DFT results

Formula & Symmetry & Case & Method & Remark & Result \\
\hline
Al4Sb3As & R-3m & at 6 GPa & PET-MAD-S 1.6 (machine-learned potential) & - & lowest zone-center optical phonon frequency (negative if imaginary) 68.22 1/cm \\
GaIn2P3Y6 & C2/m & - & GGA-PBEsol & - & electronic density of states near the Fermi level (within about 0.4 eV) 0.496 states/eV per atom \\
FeLaMnSi2 & I-4m2 & - & HSE06 & - & mean atomic volume 18.6 Å³ per atom \\
CdMgSTe & Pm & - & GGA-PBEsol & without LO-TO splitting & highest phonon wavenumber at q = 0 (without LO–TO splitting) 336 1/cm \\